hydrogen-passivated Si(100)-2×1 surface with one hydrogen atom on each dimer atom, etch step (*Si)2(*SiH)CF + HF(g) → (*Si)2CHF + *SiHF (HF breaking the C-Si dimer bond; C in place of the reacting Si atom), simulation box with 1.18 nm² in-plane area; HSE06-D3(BJ)//r2SCAN+rVV10 with a ωB97M-V cluster correction (remark: r2SCAN+rVV10 missed its lab check on barriers); barrier height ΔE‡ above the adsorbed pre-reaction complex 1.90 eV; energy of the transition state with respect to the infinitely separated reactants 1.62 eV; reverse barrier 3.81 eV
bare Ru(0001) surface, reaction MoCl5 → MoCl4* + Cl* (dissociative adsorption), slab model with a 1.01 nm² lateral cell; r2SCAN+rVV10 (remark: this method missed its lab check on barriers); ΔE‡ (from the adsorbed state) 0.15 eV; E_TS − E(separated reactants) -5.81 eV
amorphous InGaZnO4 generated with a cooling rate of 270 K/ps, O atom (neighbours Ga at 1.84 Å (which has 4 O), Ga at 1.92 Å (4 O), In at 2.24 Å (5 O), In at 2.46 Å (6 O); 3.13 Å from the defect) at an O vacancy (charge +2; the missing O was bonded to 1 In, 1 Ga and 1 Zn; nearest metals Zn at 1.7 Å, In at 2.1 Å, Ga at 2.9 Å, Zn at 3.2 Å and Zn at 3.5 Å), 1 eV broadening, energies calibrated against the measured ZnO peak; r2SCAN with a full core hole (remark: not checked against measurements; a learned potential made the glass; includes a lasting rearrangement of the glass); absolute height of the 1st of 4 peaks in the oxygen K-edge absorption spectrum 1.14 Mb; oxygen K-edge photoabsorption cross section at peak 2 of 4 0.81 Mb; O K-edge XANES peak cross-section (peak 3 of 4) 0.53 Mb; photoabsorption cross-section σ at O K-edge peak 4 of 4 0.42 Mb
α-quartz silica, zirconium-oxygen pair (Zr(Si)–O(i)), charge +2, spin 1, about C1 symmetry, nucleus: O with 1 O at 1.22 Å, part of the defect and with the most spin; hybrid DFT (HSE06); l = 1 component of the spin population in the atom's PAW sphere 0.998 electrons
Si–O bond cleavage in Si(OSiH3)3-OH (a cluster model of SiO2) by F⁻ in aqueous solution, explicit solvation by 3 further H2O, 1 mol dm⁻³ etchant, by an associative mechanism; ωB97M-V/SMD//B3LYP-D4 (remark: this method missed its lab check); G(reactant complex) − G(separated reactants) at 25 °C 21.7 kJ mol⁻¹; free energy of the Si–F bond-forming transition state TS1 relative to the isolated reactants at 25 °C 43.0 kJ mol⁻¹; Gibbs free energy of the intermediate (adduct) relative to the separated reactants at 25 °C 26.1 kJ mol⁻¹; ΔG(TS2, Si–O cleavage + H transfer) vs. separated reactants at 25 °C 90.3 kJ mol⁻¹; ΔG_PC relative to isolated reactants (T = 25 °C) 22.7 kJ mol⁻¹
scandium trialuminide, open step along [11-2] on the (111) surface, L12 structure, unreconstructed, one layer high, from the vicinal (243) surface with terraces 8.6 Å wide, lowest-energy edge termination in PBEsol at midway chemical potentials, whose least coordinated atom is Sc with 6 neighbours, with 0.33 more Sc atoms per period than the crystal and its terraces would have; DFT (PBEsol); reduction in step energy per period due to relaxation 53 meV; number of extra broken bonds per step period relative to the terraces (3.46 Å cutoff) 8; repeat distance along the step 9.98 Å; step height h 2.35 Å
H_i in a-In-Ga-O (In:Ga = 1:1), N = 180 atoms, sample 5; DFT (r2SCAN) (remark: a learned potential made the glass; the activation energy is too high, to judge by measurements); long-range E_m from the lowest-energy site in the +1 charge state 1.35 eV
dissociation of adsorbed cyclo[C(O)CH2CH2CHCHCH2CH2CH] into cyclo[C(O)CH2CHCHCHCH2CH2CH]* and H* on Cu(111); rev-vdW-DF2 (remark: not checked against measurements); ΔE_rxn (species adsorbed separately) 0.34 eV
gas-phase dissociation Al(NMe2) → Al + NMe2; PBE0-D3(BJ)//ωB97X-D3(BJ) (remark: not checked against measurements); bond dissociation energy (BDE) at 0 K 3.60 eV
BHF* → BH* + F* on Mo(111); rev-vdW-DF2 (remark: this method missed its lab check); transition-state energy relative to the adsorbed reactant 0.36 eV
gaseous NiH(dmap)⁺, doublet, cation of: (1-dimethylamino-2-propoxo)hydridonickel; ωB97X-D3(BJ); Ni–H distance (center to ligand) 1.464 Å; Ni–O separation 1.740 Å; Ni–N separation 1.871 Å; H–Ni–N angle 89 °; H–Ni–O angle 158 °; N–Ni–O angle 92 °
oxygen vacancy with incorporated nitrogen near the interface of amorphous SiO2 on amorphous InGaZnO4, model 2, 0.5 Å deep in a-InGaZnO4, measured from interface 1; DFT (r2SCAN) (remark: one site in one model; one charge is only metastable; the glass itself may hold the carrier; includes a wider rearrangement of the stack; the same calculation in HSE06 missed its lab check); ε(+1/0) − E_VBM, a-InGaZnO4 -0.49 eV
gaseous CuS, name: copper monosulfide; ωB97M-V//ωB97X-D3(BJ); S 3p character of the added electron's orbital in the geometry-optimised anion 90 %; Cu 3d character of the added electron's orbital in the geometry-optimised anion 6 %; fraction of the relaxed anion's excess-electron orbital outside the occupied free-atom shells 4 %; RMS radius of the excess-electron orbital in the relaxed anion 1.6 Å
amorphous TiO2 with 4.1 OH per nm², reaction MoCl5 → MoCl4* + Cl* at a full inhibitor layer of acetic acid (bound by AcOH + OH* → C2H3O2* + H2O; 4.1 per nm²), 1.46 nm² cell; rev-vdW-DF2//r2SCAN+rVV10 (remark: not checked against measurements; one patch of a glass that a learned potential made); energy of the transition state with respect to the separated reactants -0.31 eV; barrier height measured from the adsorbed state 0.62 eV; E_TS(inhibited) − E_TS(uninhibited), each at its best site 0.80 eV; energy of the adsorbed products relative to the separated reactants -0.51 eV
wurtzite aluminum nitride [P63mc, no. 186], hydrogen-nitrogen pair (H(i)–N(i)), charge -1, spin 1/2, about Cs symmetry, nucleus: H with 1 N at 1.01 Å, part of the defect, 2.81 Å from the atom with the most spin; PBEsol on HSE06 geometries (remark: this charge is never the stable one); ¹H isotropic hyperfine coupling constant 71.7 MHz; ¹H anisotropic hyperfine constant b (A∥ = a + 2b) -7.60 MHz; site spin magnetisation (Voronoi-cell integration) 0.064 electrons
orthorhombic hafnia [Pca21, no. 29], silver-for-hafnium substitution (Ag(Hf)); DFT (r2SCAN) (remark: this charge state isn't settled); Bader charge of the Ag atom in charge state -1 1.24 e
pristine α-Al2O3(0001), C atom (in C2H6N; bonded to 3 H and N; one of 2 alike) of the adsorbed product of the step SiMe2(NMe2)2 → SiMe2(NMe2)* + NMe2*, adsorbed at an areal density of 0.73/nm²; r2SCAN ΔSCF on r2SCAN+rVV10 geometries (remark: not checked against measurements; the product may have lower forms); C 1s XPS chemical shift vs. C bonded to 3 H and one N in gas-phase BDMADMS -1.40 eV; C 1s core-level shift in the initial-state approximation, referenced to C bonded to 3 H and N in gaseous Me2Si(NMe2)2 -0.60 eV; final-state effect on the carbon 1s binding energy shift measured from C with 3 H and one N as bonded neighbours in Me2Si(NMe2)2 vapour -0.80 eV
amorphous oxide of In and Ga in the atomic ratio 1:2, O atom (bonded to 2 In and 1 Ga; 3.46 Å from the defect) at an O vacancy (charge +2; the missing O was bonded to 4 In; nearest metals In at 2.0 Å, In at 2.2 Å, In at 2.5 Å, Ga at 3.2 Å and In at 3.5 Å); DFT (r2SCAN) (remark: not checked against measurements; a learned potential made the glass; includes a lasting rearrangement of the glass; without the cell's charged background, about 0.2 eV higher per unit of positive charge; with the core hole its sign may differ); O 1s XPS binding energy shift (initial-state approximation) referenced to the mean of all O sites in the defect-free film -0.21 eV; change in the atom's initial-state O 1s binding energy on introducing the defect 0.05 eV
tetragonal vanadium trialuminide [I4/mmm, no. 139], randomly placed V atoms on Al sites, D022 structure, 6.2 per 100 lattice sites, or 8% of the Al sites, begun with parallel moments, atoms at rest, averaged over directions, two spin channels in parallel; LDA + Kubo-Greenwood on PBEsol geometries (remark: not checked against measurements; spin mixing could raise it; unreliable and perhaps mostly an artifact, as the method gives even the perfect crystal a sizable resistivity; the host has few or slow carriers, so it may be off severalfold); ρ_res 346 μΩ·cm; ρ_res/c (c = defect concentration) 55 μΩ cm per % of sites
gaseous CBr3⁺, singlet, cation of: tribromomethyl radical; ωB97X-D3(BJ); zero point energy (ZPE) 0.187 eV
H2S/WC(0001) (W-terminated, clean), not dissociated, surface concentration 1.14E14 cm-2; vdW-DF2 (remark: at best metastable, as a reacted form is lower in r2SCAN+rVV10); length of the shortest adsorbate-to-surface S-W bond 2.56 Å
wurtzite Al0.75Sc0.25N with Si on 6.25% of the cation sites and compensating vacancies on 2.08% of the cation sites, (0001) film at -3% biaxial strain, one quasi-random Al32Sc12Si3N48 cell; DFT (PBEsol) (remark: not checked against measurements); low-frequency dielectric constant for E ⊥ c, clamped cell 9.63; static dielectric constant along c at fixed strain 12.00
ZnO (P63mc) with Ge on 2.08% of the Zn sites (8.8×10²⁰ cm⁻³), periodic array of neutral dopants, at the undoped r2SCAN lattice, no spin-orbit coupling; DFT (r2SCAN) (remark: the same calculation in HSE06 missed its lab check); m*_opt ∥ c (undoped host, rigid bands, same n) 0.509 m_e; Drude effective mass transverse to the c axis of the dopant-free host with the same number of electrons in rigid bands 0.530 m_e
B4 zinc oxide, nitrogen-tin pair (N(O)–Sn(Zn)), q = +1; DFT (r2SCAN); mean Bader charge on 3 Zn atoms at 2.5 Å from the defect centre 1.23 e; net atomic charge from Bader analysis for one O atom 2.5 Å from the center of the defect -1.27 e; mean Bader charge on 2 O atoms at 2.6 Å from the defect centre -1.27 e; net atomic charge from Bader analysis for one O atom 3.0 Å from the center of the defect -1.28 e; net atomic charge from Bader analysis for one Zn atom 3.1 Å from the center of the defect 1.27 e; mean Bader charge on 3 O atoms at 3.4 Å from the defect centre -1.27 e
gas-phase dissociation Me2NNH2 → (CH3)2NNH + H, parent molecule: 1,1-dimethylhydrazine; B2GP-PLYP-D3(BJ)//ωB97X-D3(BJ) (remark: not checked against measurements); bond dissociation energy (BDE) at 0 K 3.30 eV
Na adatom on free-standing graphene with a F-passivated six-atom pore (one ring missing), one F on each of the 6 rim atoms, where the adatom comes to rest; r2SCAN+rVV10 (remark: this method missed its lab check); atom-to-midplane distance of the sheet 1.00 Å
the aqueous cleavage of the Si-B bond of Si(OH)3-BH3⁻ (a cluster model of boron-doped silicon) by water, 3 further explicit waters, in pure water, direct path with no adduct; ωB97M-V/C-PCM//B3LYP-D4 (remark: this method missed its lab check; the change with temperature is unreliable); log₁₀(k_TST/s⁻¹) per bond (pure H₂O, 80 °C) -8.9; log₁₀(k_TST/s⁻¹) per bond (pure H₂O, 160 °C) -6.6
B occupying Si sites at the coincidence-lattice interface of tetragonal WSi2(110) against N-terminated TiN(111), solute coverage 1 atom per 0.71 nm², 4:9 coincidence cell, 0.2° rotation, TiN strained 1.2% and 0.4%; RPBE (remark: the same calculation in r2SCAN missed its lab check; an idealized interface, with no sites tried inside the TiN); Rice-Wang strengthening energy per solute atom (positive = strengthening, negative = embrittling), solute remaining on the TiN surface 2.58 eV
amorphous oxide with a metal composition of In:Ga:Zn = 3:1:1, O atom (bonded to 2 In, 1 Ga and 1 Zn; 4.00 Å from the defect) at interstitial H (charge +1; as a hydroxyl; nearest metals In at 2.5 Å, Zn at 2.6 Å, In at 2.8 Å, In at 2.8 Å and Zn at 2.8 Å); LAK on r2SCAN geometries (remark: such values missed their lab check; a learned potential made the glass; includes a lasting rearrangement of the glass); oxygen-17 quadrupolar coupling C_Q 2.25 MHz
gaseous Sn(OH), name: hydroxotin; ωB97X-D3(BJ); zero point energy (ZPE) 0.323 eV
a 5-atom Ni cluster on bare tetragonal W2N(001), of the β-Mo2N type, unreacted with the surface; DFT (PBEsol) (remark: the same calculation in r2SCAN+rVV10 missed its lab check; rests on an intact structure that is metastable against reacting with the surface; the surface is metastable, as it has a lower form); energy of the heaped or upright form less the flat-lying form 1.37 eV
the gas-phase dissociation AuCl(N2) → Au(N2) + Cl; ωB97M-V//ωB97X-D3(BJ) (remark: not checked against measurements; a ligand is only loosely held, with no true bond); bond dissociation energy (BDE) at 0 K 4.04 eV